Computed values

amorphous oxide with a metal composition of In:Ga:Zn = 1:3:6, O atom (neighbours Zn at 1.89 Å (which has 4 O), Zn at 1.90 Å (4 O), Zn at 2.05 Å (4 O), Zn at 2.05 Å (4 O)), undefected host, quenched structure no. 7, broadening width 1 eV, energies corrected to reproduce the experimental peak in ZnO
functional: r²SCAN with half a core hole
remark: such values missed their lab check; a learned potential made the glass
onset of the O K-edge absorption (where the cross-section reaches 0.25 Mb): 532.03 eV
centroid of the O K-edge absorption (over 528 to 548 eV): 539.24 eV
peak energy of the O K-edge absorption (1st of 5 peaks): 534.2 eV
peak energy of the O K-edge absorption (2nd of 5 peaks): 536.9 eV
peak energy of the O K-edge absorption (3rd of 5 peaks): 540.5 eV
peak energy of the O K-edge absorption (4th of 5 peaks): 543.4 eV

polar orthorhombic Pca2₁ HfO₂ with Y on an Hf site paired with a vacant O site at the 180° domain wall on (100), tetragonal sense reversed at the wall, polar layers in step, q = +1, defect at (0, 0, 0) and (-0.25, -0.25, -0.25) of the non-polar parent cell, 3-fold O, 51 Å²/defect of wall
functional: PBEsol on r²SCAN+rVV10 geometries
remark: not checked against measurements; the defect changes its form as the wall passes; uncorrected for its images' field, which can attract the wall
size of its energy difference between the two domains: 0.674 eV